First-principles data

defect chalcopyrite cadmium indium telluride
functional: HSEsol
calculated minimum direct energy gap: 1.65 eV
experiment: smallest direct gap = 1.25 eV

Al2Mo3O12 in P21/c
functional: r²SCAN0
calculated minimum direct energy gap: 6.63 eV

ZnYCsSe$_{3}$ in #63, lattice parameters and atomic positions from r2SCAN+rVV10
functional: HSE06
calculated minimum direct energy gap: 3.12 eV
experiment: band gap = 2.29 eV (orthorhombic, single crystal, (001) face)

zinc-blende aluminum arsenide
functional: r²SCAN
calculated minimum direct energy gap: 2.63 eV
experiment: smallest direct gap = 3.13 eV